{"compound": "monoclinic CuNiV4O12", "space_group": "C2", "method": "r2SCAN+U and HSE06", "remark": "signs depend on the cell's orientation", "piezoelectric matrix element e34 (stress-charge form) [C/m²]": 0.00, "piezoelectric matrix element e36 (stress-charge form) [C/m²]": -0.22}
{"compound": "tetragonal Y2MnO2Se2", "space_group": "P-4m2", "method": "r2SCAN and HSE06", "remark": "signs depend on the cell's orientation", "piezoelectric matrix element e15 (stress-charge form) [C/m²]": 0.40, "piezoelectric matrix element e31 (stress-charge form) [C/m²]": 0.02}
{"compound": "stannite Ag2ZnSnS4", "method": "r2SCAN meta-GGA", "remark": "signs depend on the cell's orientation", "piezoelectric matrix element e14 (stress-charge form) [C/m²]": 0.25, "piezoelectric matrix element e36 (stress-charge form) [C/m²]": 0.20}
{"compound": "monoclinic AgPdF6", "space_group": "Cc", "method": "r2SCAN and HSE06", "remark": "signs depend on the cell's orientation", "piezoelectric matrix element e31 (stress-charge form) [C/m²]": 0.01, "piezoelectric matrix element e32 (stress-charge form) [C/m²]": 0.01, "piezoelectric matrix element e33 (stress-charge form) [C/m²]": 0.01, "piezoelectric matrix element e35 (stress-charge form) [C/m²]": -0.06}
{"compound": "monoclinic Cu2AsPO7", "space_group": "Cm", "method": "r2SCAN and HSE06", "remark": "signs depend on the cell's orientation", "piezoelectric matrix element e11 (stress-charge form) [C/m²]": -0.16, "piezoelectric matrix element e12 (stress-charge form) [C/m²]": -0.15, "piezoelectric matrix element e13 (stress-charge form) [C/m²]": -0.02, "piezoelectric matrix element e15 (stress-charge form) [C/m²]": -0.04, "piezoelectric matrix element e24 (stress-charge form) [C/m²]": -0.06, "piezoelectric matrix element e26 (stress-charge form) [C/m²]": -0.15}
{"compound": "MgZnSeS", "space_group": "P3m1", "method": "r2SCAN meta-GGA", "remark": "signs depend on the cell's orientation", "piezoelectric matrix element e15 (stress-charge form) [C/m²]": -0.17, "piezoelectric matrix element e22 (stress-charge form) [C/m²]": 0.23, "piezoelectric matrix element e31 (stress-charge form) [C/m²]": -0.10, "piezoelectric matrix element e33 (stress-charge form) [C/m²]": 0.25}